Simulation summary

1. FeOF (Pmn2₁), absolute temperature 300 K: r²SCAN+U single-grain lattice thermal conductivity κl (a axis, 100 nm grain) 7.9 W/mK, κL ∥ b (within one 100 nm grain) 4.5 W/mK, intragranular κ_lat along the c axis (grain size 100 nm) 5.5 W/mK
2. Na₂TeO₃ (P2₁/c), absolute temperature 300 K: r²SCAN single-grain lattice thermal conductivity κl (a axis, 100 nm grain) 1.4 W/mK, κL ∥ b (within one 100 nm grain) 1.5 W/mK, intragranular κ_lat along the c axis (grain size 100 nm) 1.6 W/mK
3. Au₂BaSiSe₄ (I222), absolute temperature 300 K: r²SCAN+rVV10 single-grain lattice thermal conductivity κl (a axis, 100 nm grain) 1.3 W/mK, κL ∥ b (within one 100 nm grain) 0.41 W/mK, intragranular κ_lat along the c axis (grain size 100 nm) 0.85 W/mK
4. GaAgSiSe₄ (I4̄), absolute temperature 300 K: r²SCAN+rVV10 single-grain lattice thermal conductivity κl (a axis, 100 nm grain) 1.3 W/mK, κL ∥ b (within one 100 nm grain) 1.3 W/mK, intragranular κ_lat along the c axis (grain size 100 nm) 1.4 W/mK